DFT results

- a free-standing (001) film of 3 cation layers cut from polar orthorhombic (Pca21) ZrO2, polar axis c, bare, faces named by its polarization as cut: LDA on r2SCAN+rVV10 geometries (remark: not checked against measurements) parent bulk phase energy with the monoclinic (P21/c) bulk set to zero 40.1 meV per cation
- a free-standing (110) film of 6 cation layers cut from tetragonal (P42/nmc) Hf0.5Zr0.5O2, indexed on a 3.6 × 3.6 × 5.2 Å cell, Hf and Zr in alternate planes, with 1 × (O replaced by 2 Cl) on each face per 26 Å² cell: LDA on r2SCAN+rVV10 geometries (remark: not checked against measurements) parent bulk phase energy with the monoclinic (P21/c) bulk set to zero 84.7 meV per cation
- a free-standing (112) film of 5 cation layers cut from tetragonal (P42/nmc) HfO2, indexed on a 3.6 × 3.6 × 5.2 Å cell, bare, held to its symmetry: r2SCAN+rVV10 (remark: not checked against measurements) parent bulk phase energy with the monoclinic (P21/c) bulk set to zero 127.8 meV per cation